- Ti4MnBi2 in I4/mcm: r2SCAN+rVV10, for the best-conducting or the mean polarisation (remark: above a zero of ε1 at 0.47 eV that is too damped to count) energy of the lowest-lying plasmon mode for the most conducting or the mean polarization 16.82 eV
- Hf2Ni2P3 in C2/m: r2SCAN, for the best-conducting or the mean polarisation (remark: above a zero of ε1 at 0.63 eV that is too damped to count) energy of the lowest-lying plasmon mode for the most conducting or the mean polarization 20.53 eV
- Ta4MoC4 in I4/m: r2SCAN, for the best-conducting or the mean polarisation (remark: above a zero of ε1 at 2.17 eV that is too damped to count) energy of the lowest-lying plasmon mode for the most conducting or the mean polarization 23.78 eV
- Hf in P6/mmm: r2SCAN, for the best-conducting or the mean polarisation (remark: above a zero of ε1 at 1.44 eV that is too damped to count) energy of the lowest-lying plasmon mode for the most conducting or the mean polarization 16.91 eV
- La7Ir5 in C2/m: r2SCAN, for the best-conducting or the mean polarisation (remark: above a zero of ε1 at 1.55 eV that is too damped to count) energy of the lowest-lying plasmon mode for the most conducting or the mean polarization 11.40 eV
- Mo12NiSi3 in Fm-3: r2SCAN, for the best-conducting or the mean polarisation (remark: above a zero of ε1 at 0.26 eV that is too damped to count) energy of the lowest-lying plasmon mode for the most conducting or the mean polarization 23.02 eV
- SmTaN2 in P6_3/mmc: r2SCAN, for the best-conducting or the mean polarisation (remark: above a zero of ε1 at 0.45 eV that is too damped to count) energy of the lowest-lying plasmon mode for the most conducting or the mean polarization 3.07 eV
- Cu3TiTe4 in P-43m: r2SCAN+rVV10, for the best-conducting or the mean polarisation (remark: above a zero of ε1 at 0.81 eV that is too damped to count) energy of the lowest-lying plasmon mode for the most conducting or the mean polarization 3.75 eV
- Hf2NbSn in Cmcm: r2SCAN, for the best-conducting or the mean polarisation (remark: above a zero of ε1 at 1.03 eV that is too damped to count) energy of the lowest-lying plasmon mode for the most conducting or the mean polarization 18.16 eV
- HfTi2C3 in Immm: r2SCAN, for the best-conducting or the mean polarisation (remark: above a zero of ε1 at 0.89 eV that is too damped to count) energy of the lowest-lying plasmon mode for the most conducting or the mean polarization 16.52 eV
- V7W in R-3m: r2SCAN, for the best-conducting or the mean polarisation (remark: above a zero of ε1 at 1.66 eV that is too damped to count) energy of the lowest-lying plasmon mode for the most conducting or the mean polarization 10.66 eV
- Ti5Tl in Cmmm: r2SCAN, for the best-conducting or the mean polarisation (remark: above a zero of ε1 at 0.37 eV that is too damped to count) energy of the lowest-lying plasmon mode for the most conducting or the mean polarization 16.58 eV